Simulation summary

Measurements on LiNbO3 (R3c) find a formation enthalpy of -1338 kJ/mol, or -2.774 eV/atom. trigonal LiNbO₃ was studied in MS-B86bl, where its formation enthalpy equals -2.49 eV/atom.
Within MACE-MPA-0 (machine-learned potential), MgCu₂SiSSe₃ (Cm, No. 8) is found to have a wavenumber of the lowest-lying optical phonon at the Brillouin zone centre (negative if imaginary) of 65.86 cm⁻¹.
In experiments on unstrained BN (cubic, F-43m), the band gap is 6.0 eV (uncertainty 0.5 eV, X-ray emission spectra). c-BN (uniaxially strained by +2.4% along [111]) was studied in DFT-HSE06, where its calculated E_g equals 5.73 eV.
As measured, FeAl2 (P-1) has a formation enthalpy of -81.46 kJ/mol, or -0.2814 eV/atom (298 K). MoSi2-type FeAl2 (I4/mmm) was studied in DFT-r2SCAN, where its formation enthalpy equals -0.27 eV/atom.
YSc₄InN₆ (Pmmm, No. 47) was studied in DFT-r2SCAN, where its calculated direct band gap equals 0.867 eV.
Within DFT-HSE06, Fr₂RhF₅ (P4/mmm, No. 123) (under biaxial strain of -3% in the (001) plane, other dimensions fixed) is found to have a magnetization M of 0.00 μB per atom.
CaCu₂GeSi (I4mm, No. 107) was studied in MACE-MPA-0 (machine-learned potential), where its single-crystal elastic constant C44 equals 49.38 GPa, its Hill-averaged Poisson ratio equals 0.278, its polycrystalline longitudinal sound velocity equals 5.297 km/s, its polycrystalline transverse sound velocity equals 2.936 km/s and its θ_D from the mean sound velocity equals 377.4 K.
Within DFT-PBEsol, Cd2Pb2PSb3 (C2) is found to have a cell volume per atom of 33.2 Å3/atom.
BeZn3S2Te2 (Amm2) was studied in DFT-HSE06, where its calculated E_g equals 2.01 eV.
Within DFT-HSE06, ZnRuGa (Pmmm, No. 47) is found to have a calculated E_g of 0.00 eV.
Within PET-OMAD-S (machine-learned potential), Rb₂AgRhH₆ (P-3m1, No. 164) is found to have a formation enthalpy of -0.26 eV/atom.
Within r²SCAN+SOC, wurtzite-derived Zn₃MoN₄ (under biaxial strain of -3% in the (001) plane, other dimensions fixed) is found to have an energy relative to the unstrained structure of 27.03 meV per atom and a half-trace of the in-plane stress tensor (compression negative) of -12.68 GPa.
Zr₃C₂ (R-3m, No. 166) (lattice fixed to that of Ta₃C₂) was studied in DFT-PBEsol, where its phonon-limited basal-plane resistivity at room temperature equals 18.29 μΩ·cm, its phonon-induced electrical resistivity in the c direction at room temperature equals 16.51 μΩ·cm, its electron-phonon interaction constant lambda equals 0.248 and its electronic MFP λ_e (T = 300 K) equals 10.39 nm.
Within PET-MAD-S 1.6 (machine-learned potential), LaTaO₄ (Cmc2₁, No. 36) (+3% biaxial strain parallel to (100)) is found to have an energy relative to the unstrained structure of 15.77 meV per atom and a half-trace of the in-plane stress tensor (compression negative) of 5.931 GPa.
ZrW₂N₃ (Cm, No. 8) was studied in rev-vdW-DF2, where its density of states within about 0.2 eV of the Fermi energy equals 0.326 states/eV per atom.
BaMgLa₂O₅ (Immm, No. 71) was studied in vdW-DF-cx (remark: doubtful: it includes the strain energy of another functional's geometry), where its formation enthalpy equals -3.33 eV/atom.
Within r²SCAN0, Y2In2Se5S (Cm) is found to have a calculated direct band gap of 2.081 eV.
Within DFT-r2SCAN, YSi₂TaS₈ (I-4m2, No. 119) is found to have a total (electronic + ionic) dielectric constant of 19.1.
YZrAl₆ (P-6m2, No. 187) was studied in DFT-r2SCAN, where its ρ equals 3.892 g/cc, its average nearest-neighbor distance equals 2.792 Å, its lattice constant a equals 6.089 Å, its cell parameter along the c axis equals 4.545 Å and its average of the 12 shortest interatomic distances from the Zr site equals 3.011 Å.
Ta₅Rh (P4/mmm, No. 123) (under biaxial strain of +2% in the (001) plane, other dimensions fixed) was studied in DFT-r2SCAN, where its wavenumber of the lowest-lying optical phonon at the Brillouin zone centre (negative if imaginary) equals 65.77 cm⁻¹.
MgHfRuPt (F-43m) was studied in DFT-r2SCAN, where its cell volume per atom equals 16.2 Å3/atom.
Within r²SCAN+D4, K₂AgSb (Cmcm, No. 63) is found to have an ε_∞ (isotropic average) of 6.490 and a long-wavelength index of refraction (isotropic average) of 2.548.
In₄Al₂As₃Sb₃ (P3m1, No. 156) was studied in Hartree-Fock+SOC, where its cell volume per atom equals 30.7 Å3/atom.
YPdGa₆ (P4/mmm, No. 123) was studied in DFT-PBEsol, where its B_0 equals 89 GPa.